Crystal  System  Functional  Remark  Binding energy (positive if bound) relative to interstitial F 5.1 Å into the Al0.25Ga0.75N, Fermi level at mid-gap of Al0.25Ga0.75N [eV]  E_bind(F) w.r.t. F_i 5.1 Å into Al0.25Ga0.75N, positive if bound, E_F at CBM(Al0.25Ga0.75N) [eV]
near-interface V_N–F defect in the Al2O3/Al0.25Ga0.75N(0001) stack  interface 1 (Al2O3 on Ga-polar Al0.25Ga0.75N(0001)), 1.5 Å into the Al0.25Ga0.75N  DFT (r2SCAN)  one site in one model; the defect moves or rebonds away from this site; not checked against measurements  3.23  2.32